Calculated properties

Si2N2O (Cmc21), O on N's site next to a vacancy of Si, charge 0, spin 1/2, about C1 symmetry
functional: hybrid DFT (HSE06)
net spin on all the N atoms: 0.90 electrons
net spin on all the O atoms: 0.06 electrons
net spin on all the Si atoms: 0.04 electrons

beta-trisilicon tetranitride (P6_3/m, No. 176), vacancy–oxygen defect pair (V_Si–O_i), charge -3, spin 1/2, about Cs symmetry
functional: hybrid DFT (HSE06)
net spin on all the N atoms: 0.36 electrons
net spin on all the O atoms: 0.61 electrons
net spin on all the Si atoms: 0.04 electrons